* AlBiTeO6 (P312, #149): r2SCAN meta-GGA ρ 6.81 g/cm3, decomposition energy ΔEd (compound minus competing phases) -12 meV per atom, cohesive energy (E_coh) 4.63 eV/atom
* monoclinic GaTe (C2/m), start: r²SCAN: GW (G0W0 from r2SCAN) calculated electronic band gap 1.9 eV; vs experiment: band gap 1.66 eV (layered, 300 K)
* CeGa4 (Imma): r2SCAN meta-GGA modulus of elasticity in shear 43 GPa, E-modulus 106 GPa
* ordered Ba0.25Sr0.75O (Pm-3m, #221): r2SCAN meta-GGA net magnetic moment μ 0.0 μB/atom
* Zn4Ir(211) surface (I4/m, #87): r2SCAN meta-GGA specific surface energy 1.3 J/m^2
* ZrNi4P2 (P42/mnm): r2SCAN meta-GGA modulus of elasticity in shear 90 GPa, E-modulus 237 GPa
* In3Sc10Te3 (P-62m, #189): r2SCAN meta-GGA ρ 5.27 g/cm3, decomposition energy ΔEd (compound minus competing phases) 35 meV per atom, cohesive energy (E_coh) 4.14 eV/atom, Fermi-level density of states 0.49 per eV per atom
* Ca2PF (Pmmn, #59): HSE06 hybrid DFT calculated electronic band gap 1.9 eV
* lithium niobite (NbLiO2): r2SCAN with spin-orbit coupling r2SCAN spin splitting at the valence band maximum 0.000 meV, linear-in-k spin-splitting parameter of the valence band edge from r²SCAN 0.00 eV Å, relative weight of the Rashba component in the r2SCAN valence-band-edge spin texture 0.00 %, r2SCAN spin splitting at the conduction band minimum 0.000 meV, linear spin-splitting coefficient at the conduction band minimum (r2SCAN) 0.00 eV Å
* SrCdO2 (Pnma), neutral Cd vacancy, Cd-rich: r2SCAN meta-GGA formation energy 4.0 eV
* Bi4As2S3 (P-3m1), interstitial H: a hydrogen-like model (on r2SCAN+rVV10's band mass) (remark: a hydrogen-like estimate) HSE06 donor ionization energy 0.00 eV, HSE06 trap depth of the deepest defect level, relative to the nearest band edge 0.00 eV
* ordered Hf3Sn0.125Si1.875 (Imm2, #44), dilute Sn impurity: r2SCAN meta-GGA impurity solution enthalpy 0.35 eV, E_sol(dopant) at the solubility limit 0.80 eV, change in supercell volume induced by a single dopant atom 10.4 Å^3, binding energy E_bind between a dopant atom and a vacancy 0.50 eV
* Nb2PbO6 (C2/c, #15): r2SCAN meta-GGA heat of formation -2.6 eV/atom
* Th3Cu11 (Immm): r2SCAN+rVV10 bulk modulus 123 GPa
* Ti6ON2(111) surface (P42/mnm, #136): r2SCAN meta-GGA specific surface energy 2.5 J/m^2
* FeGa8B8F31 (P1, #1): HSE06 hybrid DFT calculated electronic band gap 2.2 eV
* Ti4SiN3 (P63/mmc), (10-10) surface: r2SCAN+rVV10 specific surface energy 2.0 J/m^2
* Au2PdLiO4 (C2/m, #12): r2SCAN meta-GGA calculated electronic band gap 0.0 eV
* CoAgS2 (I-42d, #122): r2SCAN meta-GGA ρ 4.87 g/cm3, cohesive energy (E_coh) 3.64 eV/atom, Fermi-level density of states 0.652 per eV per atom
* Lu5Pd2Bi (I4/mcm): r2SCAN meta-GGA lowest formation energy of an AB + BA antisite defect pair 1.03 eV
* Sn3TiZr12O32 (I-43m, #217): r2SCAN meta-GGA average volume per atom 11 Å³ per atom
* Bi2Sr2Se5 (P-3m1, #164): HSE06+D3 net magnetic moment μ 0.0 μB/atom
* Fe2Co3Si (P-3m1): r2SCAN meta-GGA weighted surface energy of the Wulff shape 2.518 J/m^2, flatness of the Wulff construction 1.02, elongation of the Wulff shape 1, sphericity (Wulff construction) 0.94, energy of formation of a 5 nm nanocrystal -0.112 eV/atom
* GdFe3B4O12 (P3121, #152): r2SCAN+U bulk modulus 161 GPa
* Hf3ScN4 (C2/m, #12): r2SCAN meta-GGA net magnetic moment μ 0.0 μB/atom
* InGaTe (R-3m): r2SCAN+rVV10 interlayer slip barrier per unit area 2.35 meV Å⁻²
* Zr3Ba8Sb4O24 (P-3m1, #164), carriers: electrons: HSE06 hybrid DFT (remark: or more) maximum eigenvalue of the electron effective mass tensor at the HSE06 level 50 m0
* MnMgTe2(100) surface (P-4m2, #115): r2SCAN+rVV10 specific surface energy 0.5 J/m^2
* Mg8Al8AsO8N7 (P1): HSE06 hybrid DFT net magnetic moment μ 0.0 μB/atom
* Ba2TlSbO6(331) surface (Fm-3m, #225): r2SCAN meta-GGA (remark: may be polar) specific surface energy 1.1 J/m^2
* AlBi8Lu7O32(111) surface (C2, #5): r2SCAN meta-GGA specific surface energy 1.0 J/m^2
* NiCo3LuB (Cmmm, #65): r2SCAN+rVV10 ρ 9.79 g/cm3, decomposition energy ΔEd (compound minus competing phases) 39 meV per atom, cohesive energy (E_coh) 5.44 eV/atom, Fermi-level density of states 0.49 per eV per atom